{"formula": "GdCoIn5", "sg": "P4/mmm, tetragonal", "case": "recoil-free γ-ray resonance absorption by gadolinium-155", "xc": "r2SCAN", "Gd isomer shift relative to the SmPd3 source [mm/s]": 0.64, "gadolinium nuclear quadrupole coupling e²Qq [mm/s]": 0.36, "electric field gradient V_zz at Gd [×10²¹ V/m²]": 0.81, "asymmetry parameter η of the Gd EFG tensor": 0.68}
{"formula": "GdSc(BO3)2", "sg": "R-3", "case": "155Gd Mössbauer spectrum", "xc": "r2SCAN", "Gd isomer shift relative to the SmPd3 source [mm/s]": 0.52, "gadolinium nuclear quadrupole coupling e²Qq [mm/s]": -4.48, "electric field gradient V_zz at Gd [×10²¹ V/m²]": -10.2, "asymmetry parameter η of the Gd EFG tensor": 0.00}
{"formula": "Sr2GdWO6", "sg": "C2/m, monoclinic", "case": "recoil-free γ-ray resonance absorption by gadolinium-155", "xc": "r2SCAN", "Gd isomer shift relative to the SmPd3 source [mm/s]": 0.46, "gadolinium nuclear quadrupole coupling e²Qq [mm/s]": 4.03, "electric field gradient V_zz at Gd [×10²¹ V/m²]": 9.15, "asymmetry parameter η of the Gd EFG tensor": 0.98}
{"formula": "Gd3WO6Cl3", "sg": "P63/m, hexagonal", "case": "recoil-free γ-ray resonance absorption by gadolinium-155", "xc": "r2SCAN", "Gd isomer shift relative to the SmPd3 source [mm/s]": 0.63, "gadolinium nuclear quadrupole coupling e²Qq [mm/s]": -1.28, "electric field gradient V_zz at Gd [×10²¹ V/m²]": -2.92, "asymmetry parameter η of the Gd EFG tensor": 0.45}
{"formula": "Gd2Hf2O7", "sg": "C2/m", "case": "155Gd Mössbauer spectrum", "xc": "r2SCAN", "Gd isomer shift relative to the SmPd3 source [mm/s]": 0.52, "gadolinium nuclear quadrupole coupling e²Qq [mm/s]": -6.36, "electric field gradient V_zz at Gd [×10²¹ V/m²]": -14.5, "asymmetry parameter η of the Gd EFG tensor": 0.41}
{"formula": "K7SrGd2B15O30", "sg": "R32, rhombohedral", "case": "recoil-free γ-ray resonance absorption by gadolinium-155", "xc": "r2SCAN", "Gd isomer shift relative to the SmPd3 source [mm/s]": 0.48, "gadolinium nuclear quadrupole coupling e²Qq [mm/s]": -3.94, "electric field gradient V_zz at Gd [×10²¹ V/m²]": -8.95, "asymmetry parameter η of the Gd EFG tensor": 0.00}
{"formula": "T-gadolinium orthotantalate", "case": "recoil-free γ-ray resonance absorption by gadolinium-155", "xc": "r2SCAN", "Gd isomer shift relative to the SmPd3 source [mm/s]": 0.56, "gadolinium nuclear quadrupole coupling e²Qq [mm/s]": -1.88, "electric field gradient V_zz at Gd [×10²¹ V/m²]": -4.28, "asymmetry parameter η of the Gd EFG tensor": 0.00}
{"formula": "Gd(C2O4)Cl·3H2O", "sg": "P21/c, monoclinic", "case": "recoil-free γ-ray resonance absorption by gadolinium-155", "xc": "r2SCAN+rVV10", "Gd isomer shift relative to the SmPd3 source [mm/s]": 0.60, "gadolinium nuclear quadrupole coupling e²Qq [mm/s]": 4.85, "electric field gradient V_zz at Gd [×10²¹ V/m²]": 11.0, "asymmetry parameter η of the Gd EFG tensor": 0.90}
{"formula": "Gd6UO12", "sg": "R-3, rhombohedral", "case": "recoil-free γ-ray resonance absorption by gadolinium-155", "xc": "r2SCAN", "Gd isomer shift relative to the SmPd3 source [mm/s]": 0.53, "gadolinium nuclear quadrupole coupling e²Qq [mm/s]": -9.16, "electric field gradient V_zz at Gd [×10²¹ V/m²]": -20.8, "asymmetry parameter η of the Gd EFG tensor": 0.36}
{"formula": "Cs2NaGdI6", "sg": "Fm-3m", "case": "155Gd Mössbauer spectrum", "xc": "r2SCAN+rVV10", "Gd isomer shift relative to the SmPd3 source [mm/s]": 0.53, "gadolinium nuclear quadrupole coupling e²Qq [mm/s]": 0.00}
{"formula": "GdCuAl2", "sg": "Cmmm, orthorhombic", "case": "recoil-free γ-ray resonance absorption by gadolinium-155", "xc": "r2SCAN", "Gd isomer shift relative to the SmPd3 source [mm/s]": 0.48, "gadolinium nuclear quadrupole coupling e²Qq [mm/s]": 2.23, "electric field gradient V_zz at Gd [×10²¹ V/m²]": 5.06, "asymmetry parameter η of the Gd EFG tensor": 0.40}
{"formula": "Gd2Zn17", "sg": "R-3m, rhombohedral", "case": "recoil-free γ-ray resonance absorption by gadolinium-155", "xc": "r2SCAN", "Gd isomer shift relative to the SmPd3 source [mm/s]": 0.60, "gadolinium nuclear quadrupole coupling e²Qq [mm/s]": -0.42, "electric field gradient V_zz at Gd [×10²¹ V/m²]": -0.96, "asymmetry parameter η of the Gd EFG tensor": 0.14}